Simulation summary

1. interstitial oxygen near the SiO2/Si(110) heterointerface, 3.2 Å into the amorphous SiO2 from interface 1, bonded to 2 Si at charge 0, bonded to 1 H + 1 Si at charge -2: TASK (remark: one site in one model; one charge is only metastable; its rebonding leaves an atom further out short of a bond; the same calculation in HSE06 missed its lab check) (0/-1) charge transition level above the Si VBM 1.38 eV
2. a Si vacancy near the interface of HfSiO4 on Si(001), 3.1 Å into the Si from interface 1, the upper (001) face of Si against HfSiO4: HISS (remark: one site in one model; one charge is only metastable; includes a wider rearrangement of the stack; the defect moves or rebonds away from this site; the same calculation in HSE06 missed its lab check) (0/-1) charge transition level above the Si VBM 1.70 eV